Calculations on Mo2Al3 (space group I4/mmm, No. 139) (+2.4% biaxial strain parallel to (001), zero out-of-plane strain) with r2SCAN meta-GGA yield a mean nearest-neighbor separation of 2.624 angstrom, a minimum distance from Al to its nearest neighbors of 2.696 angstrom and a longest Al–X distance (X = first-shell neighbor) of 2.943 angstrom.

Calculations on 2H-germanium carbide (under biaxial strain of -0.75% in the (0001) plane) with HSE06@PBE yield a calculated E_gap of 3.28 eV.

With r2SCAN meta-GGA, we obtain for B5Al3N4As4 (space group R3m, No. 160) an electronic density of states near the Fermi level (within about 0.4 eV) of 0.138 states/eV per atom.

With HSE06 hybrid DFT, we obtain for AgCd2InSe4 (space group Cm, No. 8) a volume per atom of 28.7 Å3/atom.

Calculations on ScIrRuB2 (space group I-4m2, No. 119) with MACE-MPA-0 (machine-learned potential) yield a lowest optical-branch frequency at the BZ center (negative for an imaginary mode) of 129.0 1/cm.

With SevenNet-0 (machine-learned potential), we obtain for Sr2La2NiW2O12 (space group R-3m, No. 166) (at a pressure of 5 GPa) a volume per atom of 12.6 Å3/atom.

With HSE06+D3(BJ), we obtain for TaTiVSnS8 (space group P2/m, No. 10) a net magnetization of 0.17 μB/atom.

Calculations on Mg5Lu (space group P4/mmm, No. 123) with PET-MAD-S 1.6 (machine-learned potential) yield a volume per atom of 23.6 Å3/atom.

With HSE06 hybrid DFT, we obtain for NbVO5 (space group P4/nmm, No. 129) a calculated E_gap of 3.13 eV.

Calculations on SnGe5Pb2 (space group Pmm2, No. 25) (uniaxial [001] strain of -2.25%) with rSCAN yield an electronic density of states near the Fermi level (within about 0.2 eV) of 0.115 states/eV per atom, an E_strained − E_unstrained of 2.324 meV per atom and a stress along the uniaxial loading direction (positive for tension) of -1.168 GPa.

With optPBE-vdW, we obtain for In4AsSb3 (space group Amm2, No. 38) (remark: doubtful: it includes the strain energy of another functional's geometry) a relative energy E_rel (reference: I-42m ordering) of 6.522 meV per atom.

With HSE06 hybrid DFT, we obtain for Sr2Au3Ag4 (space group Fmmm, No. 69) (uniaxial [001] strain of +1.5%) a volume per atom of 22.3 Å3/atom.

Calculations on wolframite-type magnesium wolframate (space group P2/c, No. 13) with r²SCAN+rVV10 (remark: doubtful: it includes the strain energy of another functional's geometry) yield a formation energy per atom of -2.69 eV atom⁻¹. Experiment gives it a formation enthalpy of -2.647 eV/atom (298 K).

Calculations on Ag2InGaO4 (space group P-31m, No. 162) with DFT (PBEsol) yield a formation energy per atom of -1.20 eV atom⁻¹.

Calculations on Fe3Si4 (space group C2/m, No. 12) (ISPIN = 1) with SCAN (remark: doubtful: it includes the strain energy of another functional's geometry) yield a relative energy vs. the run started from ferromagnetic order of 240.1 meV per Fe atom.

With OFR2, we obtain for Ca2AlCrF10 (space group P-1, No. 2) (at a pressure of 6 GPa) a largest local spin magnetic moment μ_spin of 2.792 μB.